Calculated properties

RPBE gives anatase TiO2 [I41/amd] (+1% biaxial strain in the (110) plane, other dimensions held) a strain-induced change in total energy of 2.633 meV atom⁻¹ and an average in-plane normal stress (+ tensile, − compressive) of 3.457 GPa.
LDA gives tetragonal NaAgSe [P4/nmm, No. 129] ((001) biaxial strain, ε = +1.5%) a strain-induced change in total energy of 1.761 meV atom⁻¹ and an average in-plane normal stress (+ tensile, − compressive) of 0.982 GPa.
GGA-PBEsol predicts that orthorhombic BaSrZr₂O₆ [Amm2, No. 38] ((100) biaxial strain, ε = -1.5%) has a strain-induced change in total energy of 7.837 meV atom⁻¹ and an average in-plane normal stress (+ tensile, − compressive) of -5.709 GPa.
GGA-PBE predicts that orthorhombic BaScInSi₂ [Cmmm, No. 65] ((001) biaxial strain, ε = +1.2%) (remark: doubtful) has a strain-induced change in total energy of 1.252 meV atom⁻¹.
MACE-MPA-0 (machine-learned potential) predicts that CuAu-I-type Ga₂SbAs ((110) biaxial strain, ε = -1.6%) has a strain-induced change in total energy of 3.040 meV atom⁻¹ and an average in-plane normal stress (+ tensile, − compressive) of -1.150 GPa.
GGA-PBE predicts that a sheet of HfZrSe2Te2 (+2.4% biaxial strain in its plane) has a strain-induced change in total energy of 8.531 meV atom⁻¹ and an average in-plane stress (tensile positive) of 1.290 N/m.
PET-OMAD-S (machine-learned potential) gives monoclinic Rb₂NaAgTi₂O₆ [C2, No. 5] ([001], [010] shear strain component = +6.75%) a strain-induced change in total energy of 4.951 meV atom⁻¹ and a σ_shear of 1.732 GPa.
rigid-ion Morse (force field) gives trigonal NiZn₅O₆ [P3m1, No. 156] ((0001) biaxial strain, ε = -1%) a strain-induced change in total energy of 1.398 meV atom⁻¹ and an average in-plane normal stress (+ tensile, − compressive) of -1.948 GPa.
MACE-MPA-0 (machine-learned potential) gives cubic SrF2 [Fm-3m] (+2.4% biaxial strain in the (110) plane) a strain-induced change in total energy of 6.705 meV atom⁻¹ and an average in-plane normal stress (+ tensile, − compressive) of 2.544 GPa.
MACE-MPA-0 (machine-learned potential) gives monoclinic Cu₂CdSnO₄ [C2/m, No. 12] ((001) biaxial strain, ε = +0.75%) a strain-induced change in total energy of 0.997 meV atom⁻¹ and an average in-plane normal stress (+ tensile, − compressive) of 1.441 GPa.
PBE+D3(BJ) predicts that monoclinic Bi₂Sb₂Se₃Te₃ [Pm, No. 6] ((001) biaxial strain, ε = -0.5%) has a strain-induced change in total energy of 0.344 meV atom⁻¹ and an average in-plane normal stress (+ tensile, − compressive) of -0.359 GPa.
MACE-MPA-0 (machine-learned potential) gives TiW [Cmmm] (-2% biaxial strain in the (001) plane) a strain-induced change in total energy of 14.22 meV atom⁻¹ and an average in-plane normal stress (+ tensile, − compressive) of -7.427 GPa.
CHGNet 0.3.0 (machine-learned potential) gives rhombohedral Bi₂RuFeO₆ [R3, No. 146] (-1.6% uniaxial deformation along [0001]) a strain-induced change in total energy of 0.613 meV atom⁻¹ and a σ_uniaxial (tensile > 0) of -0.906 GPa.
PET-OMat-S (machine-learned potential) gives CsCl-type LiAg (-2% uniaxial deformation along [110]) a strain-induced change in total energy of 0.450 meV atom⁻¹ and a σ_uniaxial (tensile > 0) of -0.375 GPa.
PET-OMat-S (machine-learned potential) gives Ga3AlN4 [Pm] (+2% biaxial strain in the (001) plane, other dimensions held) a strain-induced change in total energy of 11.75 meV atom⁻¹ and an average in-plane normal stress (+ tensile, − compressive) of 7.900 GPa.
GGA-PBE predicts that orthorhombic Ga₃AlSb₄ [Amm2, No. 38] (+1% uniaxial deformation along [010]) has a strain-induced change in total energy of 0.630 meV atom⁻¹ and a σ_uniaxial (tensile > 0) of 0.702 GPa.
LDA gives CuAu-type InGaAs₂ (+1.6% (001) biaxial strain, out-of-plane dimension fixed) a strain-induced change in total energy of 5.541 meV atom⁻¹ and an average in-plane normal stress (+ tensile, − compressive) of 2.157 GPa.
PET-OMat-S (machine-learned potential) gives orthorhombic Cs₂Pb₂Cl₅Br [Cmmm, No. 65] ([010], [100] shear strain component = +4.5%) a strain-induced change in total energy of 0.846 meV atom⁻¹ and a σ_shear of 0.172 GPa.
PET-OMAD-S (machine-learned potential) gives monoclinic CuZr₂ [C2/m, No. 12] ((010) biaxial strain, ε = -1.2%) a strain-induced change in total energy of 2.232 meV atom⁻¹ and an average in-plane normal stress (+ tensile, − compressive) of -1.659 GPa.
GFN1-xTB (tight binding) gives an isolated sheet of molybdenum(IV) selenide (MoSe₂) (strained +1% along both in-plane axes) a strain-induced change in total energy of 1.912 meV atom⁻¹ and an average in-plane stress (tensile positive) of 0.923 N/m.
optB88-vdW predicts that rhombohedral NaNbN₂ [R3̄m, No. 166] (+2% strain along [11̄00], no Poisson relaxation) has a strain-induced change in total energy of 5.733 meV atom⁻¹ and a σ_uniaxial (tensile > 0) of 7.456 GPa.
PET-OMat-S (machine-learned potential) gives sinoite (disilicon dinitride oxide) ([001], [100] shear strain component = +4.5%) a strain-induced change in total energy of 4.571 meV atom⁻¹ and a σ_shear of 2.677 GPa.
PET-MAD-S 1.6 (machine-learned potential) gives BaPb3 [R-3m] (-1% uniaxial strain along [0001]) a strain-induced change in total energy of 0.466 meV atom⁻¹ and a σ_uniaxial (tensile > 0) of -0.443 GPa.
revPBE gives 2H-germanium (-0.5% uniaxial deformation along [112̄0]) a strain-induced change in total energy of 0.198 meV atom⁻¹ and a σ_uniaxial (tensile > 0) of -0.556 GPa.